DFT results

We ran PBE on the TiO2-B(1 1 0) surface (7.1 Å thick) (remark: doubtful: it includes the strain energy of another functional's geometry) and found that its surface energy per unit area is 0.55 J m-2. When TiO2 (rutile, P42/mnm) is measured, the mean surface energy is 2.2 J/m² (anhydrous surface).

When the (010) surface of YScO3 in P21/m (3.7 Å film) is calculated with r²SCAN, the surface energy per unit area is 1.13 J m-2.

When the trigonal NiFe2(10-10) surface in P-3m1 (7.0 Å thick) is calculated with PBE, the surface energy per unit area is 2.08 J m-2.

We ran PBE on a (0 0 1)-oriented surface of brezinaite (Cr3S4) in C2/m (5.4 Å thick) and found that its surface energy per unit area is 1.01 J m-2.

We ran LDA on the Mo(1 1 0) surface (11.2 Å thick) and found that its surface energy per unit area is 3.43 J m-2. Measurements on Mo (Im-3m) find a mean surface energy of 1.96 J/m² (at melting point).

When the rhombohedral LuCsS2(11-20) surface in R-3m (8.1 Å thick) is calculated with r²SCAN, the surface energy per unit area is 0.53 J m-2.

We ran PET-OMat-S (machine-learned potential) on the rhombohedral AlInPAs(11-20) surface in R3m (8.1 Å thick) and found that its surface energy per unit area is 0.63 J m-2.

When the (100) surface of NaLiC2 in Imm2 (8.1 Å film) is calculated with PBEsol (remark: doubtful: it includes the strain energy of another functional's geometry), the surface energy per unit area is 0.28 J m-2.

We ran PBE on the orthorhombic Co2Rh(0 1 0) surface in Immm (5.4 Å thick) and found that its surface energy per unit area is 2.38 J m-2.

We ran PBE on the L12 Pd3Au(1 1 1) surface (4.5 Å thick) (remark: doubtful: it includes the strain energy of another functional's geometry) and found that its surface energy per unit area is 1.15 J m-2.

We ran r²SCAN on the fcc Ru(0 0 1) surface (16.9 Å thick) (remark: doubtful: it includes the strain energy of another functional's geometry) and found that its surface energy per unit area is 3.15 J m-2.

When the (111) surface of Tl2SnCl6 in Fm-3m (11.9 Å film) is calculated with PBE, the surface energy per unit area is 0.02 J m-2.